Simulation summary

Task: estimate the HSE06-D3(BJ)//r2SCAN+rVV10 result for the reaction O-H* + O-GaMe2* → (O)2GaMe* + CH4 (later ligand exchange; following O-H* + GaMe3 → O-GaMe2* + CH4; the grafted Ga is bonded to one O and one OH of the surface) on hydroxylated monoclinic-phase HfO2(-111) at 2.3 terminal plus 2.3 bridging OH per nm² (simulation box cross-sectional area: 1.31 nm2) (remark: not checked against measurements).
Answer: reaction energy to the separated products 0.70 eV, energy change to the adsorbed products, before desorption 0.41 eV and volatile by-product desorption energy 0.28 eV

Task: estimate the transition-state theory on ωB97M-V//r2SCAN+rVV10 result for the ligand transfer F* + CH3COOH → CH3COO* + HF, which hands CH3COO to a top Si atom (originally bonded to 3 O and 1 F) on F-covered α-cristobalite SiO2(101), 4.9 F per nm² (periodic surface cell, 1.63 nm² in area) (remark: r2SCAN+rVV10 missed its lab check on barriers).
Answer: common logarithm of the reaction frequency per free site in s⁻¹ at 150 °C, gas supplied at 1 Torr -5.8, common logarithm of the reaction frequency per free site in s⁻¹ at 250 °C, gas supplied at 1 Torr -4.7, common logarithm of the reaction frequency per free site in s⁻¹ at 350 °C, gas supplied at 1 Torr -3.9, log10 of the rate constant (s⁻¹) from the adsorbed state at 150 °C 0.0, log10 of the rate constant (s⁻¹) from the adsorbed state at 250 °C 2.2 and log10 of the rate constant (s⁻¹) from the adsorbed state at 350 °C 3.7

Q: What does PBE0-D3(BJ)/SMD//B3LYP-D4 give for Si-H bond cleavage in Si(SiH3)3-H (Si cluster model) by aqueous F⁻ (microsolvated by 2 extra waters, 1 mol/L etchant, associative route) (remark: this method missed its lab check)?
A: The ΔG‡(25 °C, largest rise from reactants or any earlier minimum) is 103.0 kJ mol⁻¹ and the log10(k_Eyring/s⁻¹) per bond at 25 °C with 1 mol/L etchant is -5.3.

Task: estimate the HSE06 on r2SCAN geometries result for Ge-doped GaP (F-43m, 6.25% of Ga sites substituted, 1.5×10²¹ cm⁻³) (periodic charge-neutral doping, pristine r2SCAN lattice constants, SOC not included) (remark: not checked against measurements; a negative gap means that bands overlap; its carriers are neither clearly free nor bound).
Answer: calculated occupied–unoccupied gap of the doped cell on the sampled k-grid -0.323 eV

Q: What does RPBE on rescaled r2SCAN geometries give for an additional Ar atom in a-Ti35Si22N43 (in one cell, at the most stable site, with nearby atoms N 2.68, N 2.69, Ti 2.69, N 2.74, Ti 2.97, N 3.01, Ti 3.01, Ti 3.03, N 3.04, N 3.05, Ti 3.05, Ti 3.44 Å away, without zero-point energy) (remark: not checked against measurements; a most stable site has a host atom moved to another place, and a lower one may have been missed; a learned potential made the glass)?
A: The insertion energy at the most favourable site per atom, with respect to Ar gas is 3.21 eV.

Q: What does LC-ωPBE-D3(BJ)/SMD//B3LYP-D4 with no outer waters give for the aqueous conversion of [ZnI2(H2O)2] (tetrahedral, singlet) to [ZnI2(H2O)4] (octahedral, singlet) (reaction balanced with liquid water) (remark: not checked against measurements)?
A: The ΔG° at 25 °C is 43.2 kJ mol⁻¹.

Q: What does HSE06 (relaxed in HSE06) give for interstitial O in amorphous In-Ga-Zn oxide (In:Ga:Zn = 1:4:1) (at a site where it rests at charge 0 as a peroxide ion, with O bonded to Ga at 1.92 Å, Ga at 1.95 Å, and O bonded to Ga at 2.03 Å, Zn at 2.06 Å) (remark: a learned potential made the glass; not checked against measurements, and a related check on crystals missed; one site in one model; includes a lasting rearrangement of the glass)?
A: The trap depth Ec − Et (0/−) is 0.82 eV, the trap depth Ec − Et (−/2−) is 1.64 eV, the trap level Et − Ev (0/2−) is 1.84 eV and the trap level Et − Ev (−/2−) is 1.43 eV.

Task: estimate the HISS result for near-interfacial O_i defect in an a-HfO2/a-SiO2 stack (4.0 Å inside a-SiO2 from interface 1, coordinated by 2 O (q = +2) or 3 Hf (q = -2), EF = EV of a-HfO2, O2 molecule reference) (remark: one site in one model; the defect moves or rebonds away from this site; not checked against measurements).
Answer: defect formation energy in charge state 0 1.45 eV

Q: What does harmonic transition-state theory on RPBE//rev-vdW-DF2 give for the reaction SiH4* → SiH3* + H* on Si-terminated NbSi2(10-12) precovered with 5.2 I per nm² (1.53 nm² cell) (remark: the layer rearranges into a higher form than its reference, and a lower one may exist; the surface itself rearranges; the reactant is unbound in this method, so this means little)?
A: The log₁₀ of the forward rate constant kf (s⁻¹) at 200 °C is 10.8, the log₁₀ of the forward rate constant kf (s⁻¹) at 300 °C is 11.2 and the log₁₀ of the forward rate constant kf (s⁻¹) at 400 °C is 11.5.

Task: estimate the ωB97M-V//ωB97X-D3(BJ) result for gaseous PtMe3(NH2) (name: amidotrimethylplatinum) (remark: not checked against measurements).
Answer: vertical ionization energy 8.35 eV, IP_ad 7.64 eV, EA_v 0.32 eV and electron affinity (adiabatic) 1.56 eV

Q: What does PBEsol ΔSCF on r2SCAN geometries give for Be on Si's site next to N on C's site in 4H-SiC in P63mc (4H polytype, charge -1, on the Si site with 4 C at 1.89 to 1.90 Å and the C site with 4 Si at 1.88 to 1.90 Å, atom: N with 3 Si at 1.82 Å and 1 Be at 2.09 Å, part of the defect) (remark: such values missed their lab check)?
A: The N 1s BE shift referenced to the nitrogen-on-carbon defect with charge +1 is -1.61 eV.

Q: What does HSE06 on r2SCAN geometries give for a Ga atom (bonded to 4 O; 3.93 Å from the defect) at interstitial H (charge +1; as a hydroxyl; nearest metals In at 2.3 Å, In at 2.5 Å, In at 2.8 Å, In at 2.8 Å and In at 2.8 Å) in indium gallium oxide (amorphous, 2 In per 1 Ga) (remark: such values missed their lab check; a learned potential made the glass)?
A: The ⁷¹Ga quadrupolar coupling constant C_Q is 14.4 MHz.